Simulation summary

According to rev-vdW-DF2, the reaction Rh(chd)* + O* → Rh* + cyclo[CH(O)CH2CH2CHCHCH]* on Rh(111) (chd: 1,3-cyclohexadiene) (remark: the saddle is only one stage's, and another may be higher; DFT didn't follow the whole path) has a Rh-C distance in the transition state (breaking bond) of 2.05 Å, a C-O distance in the transition state (forming bond) of 1.86 Å, a magnitude of the transition state's imaginary frequency (rigid slab) of 385 cm-1, a net Bader charge on the adsorbate in the transition state of -0.50 e and a zero-point correction to the forward barrier of -0.07 eV.